r2SCAN shifted to the HSE06 gap + SOC predicts that NbHfBi3O9 (P21) has a refractive index at 589 nm normal to the ab plane of 2.38, a refractive index for 589 nm light polarised parallel to the b-axis of 2.42 and a n (E ∥ a, λ = 589 nm) of 2.44. r2SCAN+rVV10 gives Bi2La2Ca (P4/mbm) an average QTAIM atomic volume of Ca of 17.9 Å³, an average QTAIM atomic volume of La of 27.8 Å³ and an average QTAIM atomic volume of Bi of 44.5 Å³.